Calculated properties

- Li7InO4 in C2/m: DFT-PBE average Li-site bond length (2 nearest neighbors) 1.844 angstrom